ωB97X-D3(BJ) run on the gas-phase abstraction Zn(CH3)2 + NH2 → Zn(CH2)(CH3) + NH3 finished: Hirshfeld charge q(Zn) in the first product = 0.46 e, length of the newly formed N–H bond in the second product = 1.01 Å, Mayer bond index for the N-H bond formed in the second product = 1.00, Hirshfeld charge on N in the second product = -0.33 e